{"formula": "Mn₂HfTiO₆", "sg": "No. 146", "xc": "HSE", "calculated smallest direct gap [eV]": 3.649, "largest atomic spin magnetic moment [μ_B]": 4.572}
{"formula": "InGaAl₂O₆", "sg": "No. 146", "case": "+3% uniaxial strain parallel to [11-20]", "xc": "HSE06@PBE", "calculated smallest direct gap [eV]": 4.324}